compound  space group  lab value  method  result
C32H26N2O2S4  #2  -  r2SCAN+rVV10 shifted to the HSE06 gap  refractive index at 589 nm in a direction 29° from the b axis 1.53; index of refraction at 30° to the a-axis for a wavelength of 589 nm 2.24; RI at 589 nm (19° from the c axis) 4.14
In2O3  #194  In2O3 (Ia-3): refractive index = 2.05 (298 K, at photon energy near the band gap); In2O3 (cubic, Tl2O3 type, Ia-3): refractive index = 2.08 (at 589.3 nm)  r2SCAN shifted to the HSE06 gap  refractive index at 589 nm (E ⊥ c) 2.11; index of refraction for c-polarized light (589 nm) 2.10
Cr2RhPt  #119  -  DFT (r2SCAN)  absolute local spin moment on Cr including SOC 2.91 μB
CoMn5O12  #12  -  r2SCAN+U+rVV10  B/G ratio 1.52; P-wave velocity V_P 5.62 km/s; transverse speed of sound 3.33 km/s; mean acoustic wave velocity 3.69 km/s; Θ_D 504 K; κ_min 1.4 W/mK
NbCoPt2  #123  -  DFT (r2SCAN)  mean Nb Bader volume 12.0 Å3; mean Co Bader volume 11.2 Å3; mean Pt Bader volume 17.7 Å3
CrSbS  #198  -  DFT (r2SCAN)  S 3p PDOS per atom integrated over occupied states 4.6; occupied S 3p band centre relative to the VBM -3.88 eV
MgCd3Te4  P-43m  -  r2SCAN+rVV10 shifted to the HSE06 gap  α at 589 nm (direct transitions only) 2.1 per μm; limiting efficiency of a 0.5-micrometre-thick solar cell based on the direct absorption spectrum 21.5 %
La5IrGa2  #55  -  DFT (r2SCAN)  compression modulus 48 GPa
Ba3CeMgS6  #167  -  r2SCAN+rVV10  calculated minimum direct energy gap 1.19 eV
Tl2NiPdCl6  #225  -  r2SCAN+U  DOS effective mass m_d* of the conduction band 0.70 m_e; conduction band effective density of states N_c at 300 K 1.5e+19 cm⁻³; energy distance to the next-lowest conduction band with the same spin orientation 1.39 eV; absolute energy difference between the majority- and minority-spin conduction band edges 1.51 eV; hole effective mass 0.97 m_e; density of states effective mass of holes 4.3 m_e
BaPtBi  #12  -  r2SCAN+rVV10  DOS at the Fermi level 0.48 per eV per atom
C22H15NOS  P-1  -  r2SCAN+rVV10 shifted to the HSE06 gap  calculated absorption edge offset above E_g 0.07 eV; photon energy at which the direct absorption coefficient reaches 10 μm⁻¹ 2.77 eV; α at 589 nm (direct transitions only) 0.00 per μm; limiting efficiency of a 0.5-micrometre-thick solar cell based on the direct absorption spectrum 7.9 %